First-principles data

antipolar orthorhombic Pbca ZrO2 with cation fractions of 9.38% yttrium and 9.38% vanadium, fully relaxed Zr26Y3V3O64 supercell, one special quasi-random structure by r2SCAN+rVV10 → average effective coordination number of O 3.2, mean bond length around O 2.112 Å
polar Pca2₁ phase of HfO2 with 6.25 cat.% Al and 3.12 cat.% W, fully relaxed Hf29Al2WO64 supercell, one special quasi-random structure by r2SCAN+rVV10 → average effective coordination number of O 3.3, mean bond length around O 2.103 Å